{"compound": "monoclinic HfO2", "space_group": "P21/c", "system": "Sr on Hf's site next to interstitial Cu, charge 0, spin 1/2, about C1 symmetry, nucleus: O with 1 Cu at 1.92 Å and 3 Hf at 2.13 to 2.20 Å, 1.92 Å from the atom with the most spin", "method": "HSE06", "integrated p spin density inside the atomic PAW sphere [electrons]": 0.079}
{"compound": "polar orthorhombic (Pca21) HfO2 with Be on 3.12% of the cation sites and compensating vacancies on 1.56% of the O sites", "system": "clamped to the polar phase's (111) plane at 0% biaxial strain, in its own lowest orientation, one quasi-random Hf31BeO63 cell", "method": "PBEsol", "remark": "not checked against measurements", "total energy relative to the ferroelectric orthorhombic (Pca2_1) film [meV per formula unit]": 0.0}
{"compound": "amorphous In-Ga-Zn oxide (In:Ga:Zn = 5:1:3)", "system": "O atom (bonded to 2 In and 2 Zn; 3.86 Å from the defect) at an O vacancy holding one H (charge -1; as H on metal; the missing O was bonded to 4 In; nearest metals In at 1.7 Å, In at 1.8 Å, In at 2.2 Å, In at 2.4 Å and Zn at 3.2 Å)", "method": "HSE06 on r²SCAN geometries", "remark": "such values missed their lab check; a learned potential made the glass; it may ionize in a larger cell; metals trap two of the electrons, and in HSE06 such forms are almost never as stable as charge +1", "¹⁷O quadrupole coupling constant (C_Q) [MHz]": 2.99}
{"compound": "amorphous In-Ga oxide (In:Ga = 1:1)", "system": "O atom (bonded to 1 In and 2 Ga; 2.47 Å from the defect) at interstitial H (charge -1; as a hydroxyl; nearest metals Ga at 2.4 Å, In at 2.5 Å, In at 2.6 Å, Ga at 3.1 Å and In at 3.2 Å)", "method": "LAK on r²SCAN geometries", "remark": "such values missed their lab check; a learned potential made the glass; metals trap two of the electrons, and in HSE06 such forms are almost never as stable as charge +1; includes a lasting rearrangement of the glass", "¹⁷O quadrupole coupling constant (C_Q) [MHz]": 4.28}
{"compound": "Mg/Mo co-substituted Pca2₁ ZrO₂ (Mg on 6.25% of cation sites, Mo on 6.25% of cation sites)", "system": "0 GPa, one Zr₂₈Mg₂Mo₂O₆₄ quasirandom supercell, lowest of the unconstrained ferroelectric switching paths found, 32 formula units", "method": "HSE06 on r²SCAN+rVV10 geometries", "remark": "the saddle is unconfirmed", "calculated band gap (at the transition state) [eV]": 3.38}
{"compound": "rutile tin(IV) oxide", "system": "substitutional F on the O site, charge state +1", "method": "PBEsol (partly with r²SCAN force constants) + T-matrix", "remark": "not checked against measurements; the defect's scattering is probably a little low; a charged defect's resonance can depend on the cell's size", "ν_res, lowest resonant scattering frequency of phonons, sharp or broad, from phase shifts [THz]": 6.0}
{"compound": "the reaction RuCl2(CO)3* → RuCl(CO)3* + Cl* on Ru/Si-terminated CsCl-type RuSi(110) precovered with 4.1 I per nm²", "system": "0.97 nm² cell", "method": "RPBE//rev-vdW-DF2", "reaction barrier measured from the adsorbed reactant [eV]": 1.00}
{"compound": "amorphous In-Ga-Zn-O (In:Ga:Zn = 5:1:6)", "system": "O atom (bonded to 1 In and 3 Zn; 2.95 Å from the defect) at an O vacancy holding one H (charge -1; as H on metal; the missing O was bonded to 1 In, 1 Ga and 2 Zn; nearest metals Ga at 1.5 Å, Zn at 1.9 Å, In at 2.0 Å, Zn at 2.7 Å and Zn at 2.8 Å)", "method": "r²SCAN", "remark": "not checked against measurements; a learned potential made the glass; it may ionize in a larger cell; metals trap two of the electrons, and in HSE06 such forms are almost never as stable as charge +1; without the cell's charged background, about 0.2 eV higher per unit of positive charge; with the core hole its sign may differ", "O 1s XPS binding energy shift (initial-state approximation) referenced to the mean of all O sites in the defect-free film [eV]": -0.02, "initial-state chemical shift of the O 1s XPS binding energy from the same atom's defect-free value [eV]": -0.01}
{"compound": "amorphous In-Ga-Zn-O (In:Ga:Zn = 1:2:1)", "system": "O atom (bonded to 1 In and 2 Ga at 1.82 to 2.14 Å), defect-free, melt-quenched sample 8", "method": "HSE06 on r²SCAN geometries", "remark": "such values missed their lab check; a learned potential made the glass", "¹⁷O quadrupole coupling constant (C_Q) [MHz]": 4.69}
{"compound": "amorphous indium zinc oxide with an atomic In:Zn ratio of 1:5", "system": "O atom (bonded to 1 In and 3 Zn; 3.13 Å from the defect) at an O vacancy (charge 0; the missing O was bonded to 1 In and 3 Zn; nearest metals Zn at 1.5 Å, Zn at 2.0 Å, Zn at 2.4 Å, In at 2.5 Å and Zn at 3.1 Å)", "method": "r²SCAN", "remark": "such values missed their lab check; a learned potential made the glass", "¹⁷O quadrupole coupling constant (C_Q) [MHz]": 1.99, "asymmetry parameter of the nuclear quadrupole interaction": 0.49}
{"compound": "interstitial O in amorphous In-Zn oxide (In:Zn = 2:1)", "system": "at a site where it rests at charge 0 as a peroxide ion, with O bonded to In at 2.21 Å, In at 2.37 Å, and O bonded to In at 2.18 Å, In at 2.18 Å, Fermi level at the conduction band minimum, against ½O2", "method": "HISS", "remark": "a learned potential made the glass; not checked against measurements, and a related check on crystals missed; a single hole may be bound too weakly; one site in one model; includes a lasting rearrangement of the glass", "formation energy in charge state -1 [eV]": 0.40}
{"compound": "polar orthorhombic (Pca21) HfO2 with La on 6.25% of the cation sites and Ta on 6.25% of the cation sites", "system": "(001) film at 0% biaxial strain, one quasi-random Hf28La2Ta2O64 cell, uniform polarization reversal with the polar and spacer layers swapping roles", "method": "r²SCAN+rVV10", "remark": "not checked against measurements", "ferroelectric switching barrier [meV per formula unit]": 60.8, "ΔE(reversed − initial), same dopant site occupancy [meV per formula unit]": -3.8, "spontaneous polarisation along c, taken as half the switched charge [μC cm⁻²]": 52.0}
{"compound": "short-circuited RuO₂(100)/Hf₀.₅Zr₀.₅O₂(001)/RuO₂(100) capacitor with a polar Pca2_1 film and O-terminated electrodes", "system": "8 cation planes thick, ordered alloy, rutile RuO2 strained to fit the film, abrupt single-domain model, polarization counted from cubic fluorite, with 1/2 O removed for each outermost cation at its top interface, polarized toward the top interface, polarity named as it started", "method": "LDA on r²SCAN+rVV10 geometries", "remark": "not checked against measurements; the film didn't stay uniform, so its phase and any polarization are only the starting ones; the relaxation didn't fully converge; an electrode reconstructed; an energy is sensitive to spin; the reference film became distorted at an interface; includes any change in the interface's reconstruction", "reduction energy of the stoichiometric interface (relative to O₂ at 0 K, uncorrected) [eV per O removed]": 3.65}
{"compound": "wurtzite aluminium nitride", "system": "substitutional Ga on the Al site paired with substitutional Ti on the Al site, charge state 0, total spin 1/2, approximate point group C1", "method": "r²SCAN on HSE06 geometries", "spin population summed over all Al atoms [electrons]": 0.05, "spin population summed over all Ga atoms [electrons]": 0.01, "spin population summed over all N atoms [electrons]": 0.09, "spin population summed over all Ti atoms [electrons]": 0.85}
{"compound": "GaN(0001), with NH2 on three in four of the top Ga atoms and NH3 on the rest, after replacing 8.6 NH2 per nm² by Br", "system": "1.05 nm² cell", "method": "r²SCAN+rVV10", "remark": "a rebuilt layer, which a real surface needn't reach; the polar slab has an unscreened field", "ΔE_vac vs. the unmodified surface (referenced to the potential deep in the slab) [eV]": 2.64}
{"compound": "H diffusion along the Σ9 (221)[1-10] symmetric tilt grain boundary in fcc Cu", "method": "PBEsol", "remark": "the same calculation in r2SCAN missed its lab check", "segregation energy referenced to the solute's lowest-energy site in bulk Cu (negative values favor segregation) [eV]": -0.18}